S-phase MgCuAl2, Co dopant on a Cu site, 1/8 substitution by MACE-MPA-0 (machine-learned potential) -> energy of substitution -0.57 eV
Si3GeC4 [P-43m, no. 215], Sb dopant on a Ge site, 1/4 substitution by PBEsol+D3(BJ) (remark: doubtful: it includes the strain energy of another functional's geometry) -> energy of substitution 3.02 eV
ZrO2 [Ccce, no. 68], Bi dopant on a Zr site, +2% biaxial strain in the (110) plane, 1/8 doping by LDA (remark: doubtful: it includes the strain energy of another functional's geometry) -> energy of substitution 8.42 eV
In2AlP2As [P3m1, no. 156], Te dopant on an As site, 1/4 substitution by LDA (remark: doubtful) -> energy of substitution 0.77 eV
InGa2AlSb4 [Pmm2, no. 25], Te dopant on a Sb site (next to 2 Ga and 2 In), 1/16 substitution by optB88-vdW (remark: doubtful: it includes the strain energy of another functional's geometry) -> energy of substitution -0.01 eV
Hf2CuAl3 [R-3m, no. 166], Zn dopant on an Al site, 1/12 substitution by PET-MAD-S 1.6 (machine-learned potential) -> energy of substitution 0.48 eV
In3Ga2Al3N8 [P3m1, no. 156], Cd dopant on a Ga site (site 2 of 2), 1/6 substitution by r2SCAN -> energy of substitution 3.32 eV
GeSSe [P3m1], Ta substituting for Ge, 1 in 9 by PBE+D3(BJ) -> energy of substitution -2.07 eV
SnGeSTe [R3m, no. 160], Se dopant on a Te site, 1/7 substitution by LAK (remark: doubtful: it includes the strain energy of another functional's geometry) -> energy of substitution -0.37 eV
V3Co [Pm-3n], Ni substituting for Co, 1 in 8 by LDA (remark: doubtful: it includes the strain energy of another functional's geometry) -> energy of substitution 0.23 eV
InAlS3 [R3c, no. 161], Ge dopant on an In site, 1/6 substitution by MACE-MPA-0 (machine-learned potential) -> energy of substitution 1.12 eV
alpha-Si3N4 [P31c], S substituting for N (site 2 of 4), 1 in 16 by revPBE (remark: doubtful: it includes the strain energy of another functional's geometry) -> energy of substitution 5.92 eV
ZrSSe [Imma, no. 74], Te dopant on a Se site, 1/8 substitution by r2SCAN -> energy of substitution 0.88 eV
nevskite (BiSe), N dopant on a Se site (site 1 of 3), 1/18 substitution by PET-OMat-S+D3(BJ) (machine-learned potential) -> energy of substitution 2.23 eV
hausmannite (Mn3O4), S dopant on an O site, 1/16 substitution by r2SCAN (remark: not the ground state; doubtful: it includes the strain energy of another functional's geometry) -> energy of substitution 2.81 eV
Al6PAs2Sb3 [P3m1, no. 156], Si dopant on a Sb site (site 3 of 3), 1/12 substitution by MACE-MPA-0 (machine-learned potential) -> energy of substitution 0.64 eV
ZrTiSi4 [Amm2, no. 38], Ni dopant on a Si site (site 4 of 4), 1/20 substitution by LDA (remark: doubtful: it includes the strain energy of another functional's geometry) -> energy of substitution 0.03 eV
lautite (CuAsS) [Pnma], Co substituting for Cu, 1 in 8 by MACE-MPA-0 (machine-learned potential) -> energy of substitution 0.40 eV
GeSi5N8 [Pm, no. 6], O dopant on a N site (site 6 of 8), 1/24 substitution by PBE+D3(BJ) (remark: doubtful: it includes the strain energy of another functional's geometry) -> energy of substitution 1.09 eV
Ba2ZnGe2O7 [P-421m], Sb substituting for Ge, 1 in 4 by PBEsol -> energy of substitution 2.54 eV
TiSn2S3Se3 [P3m1], Ga substituting for Sn (site 2 of 2), 1 in 8 by LDA (remark: doubtful: it includes the strain energy of another functional's geometry) -> energy of substitution 0.11 eV
Li [P-3m1, no. 164], substitutional Ga, 1/72 substitution by PBEsol -> energy of substitution -0.72 eV
HfTa2Nb2C5 [Cm, no. 8], B dopant on a C site (next to 3 Nb and 3 Ta), 1/15 substitution by revPBE (remark: doubtful: it includes the strain energy of another functional's geometry) -> energy of substitution -0.02 eV
PbCdTe2 [R3m, no. 160], Zn dopant on a Cd site, 1/7 substitution by optB86b-vdW (remark: doubtful: it includes the strain energy of another functional's geometry) -> energy of substitution -0.20 eV